compound, space group, case, method, result
NbCuNa2S4, "I-42m, tetragonal", -, HSEsol, theoretical minimum vertical band gap 2.544 eV; harmonic average of the effective mass of holes over crystal directions 1.443 m_e; elastic stiffness coefficient c11 49.13 GPa; elastic stiffness coefficient c12 33.27 GPa; elastic stiffness coefficient c13 32.04 GPa; elastic stiffness coefficient c33 64.20 GPa
GaCdIr2, "P4/mmm, tetragonal", -, LDA (VWN), theoretical band gap E_g 0.00 eV
BiInK2I6, "R3, rhombohedral", -, MVS, electron effective mass m* 0.40 m_e
B5N3PAs, "Imm2, orthorhombic", +0.75% shear strain between [001] and [100], PET-OMAD-S (machine-learned potential), E_strained − E_unstrained 0.309 meV atom⁻¹; tangential stress 1.624 GPa
Zn3Mg3S2Se2Te2, "C2, monoclinic", -, MACE-MPA-0 (machine-learned potential), V/N 26.3 Å3/atom
GaCuI4, "I-4, tetragonal", at 2 GPa, hybrid DFT (HSE06), theoretical band gap E_g 2.73 eV
CdPdAu6, I4/mmm, -, DFT (r2SCAN), a-axis length 4.083 Å; length of lattice vector c 16.68 Å; crystallographic density D_x 16.72 g cm⁻³; ⟨d_NN⟩ 2.888 Å
BeZn3Se2Te2, Pmm2, -, PET-MAD-S 1.6 (machine-learned potential), V/N 24.1 Å3/atom
Ag2SiS3, Cc, -3% uniaxial strain along [010], AM05, theoretical minimum vertical band gap 1.425 eV
B19 VPt, Pmma, -, PET-OMAD-S (machine-learned potential), isotropic shear modulus μ (Hill approximation) 120.0 GPa; Young's modulus (Voigt–Reuss–Hill average) 310.0 GPa; Poisson's ratio (Voigt–Reuss–Hill average) 0.291; polycrystalline P-wave velocity 5.241 km/s; isotropic aggregate V_S 2.844 km/s; θ_D from elastic constants 394.2 K
InWTi2, "P4/mmm, tetragonal", -, DFT (r2SCAN), lowest ω_opt(Γ) (< 0 if imaginary) 121.4 cm^-1
zinc silicon nitride (ZnSiN2), "P3m1, trigonal", -0.75% uniaxial strain along [11-20], DD-PBE0, theoretical band gap E_g 2.12 eV